DFT results

* Ag3AsO4 (P-43n), Zn substituting for Ag, 1 in 12: DFT-HSE06 DOS within ~0.4 eV of EF 0.049 states/eV per atom
* LaPd (P2_1/m): DFT-HSE06 DOS within ~0.4 eV of EF 0.623 states/eV per atom